Simulation summary

Within r2SCAN, Zr5Si6Se4 (P4/n) is found to have a mean atomic volume of 18.6 A^3/atom.

A (0001)-oriented surface of As2Te2Se (R-3m) was studied in r2SCAN+rVV10, where its E_vac − E_VBM equals 4.98 eV.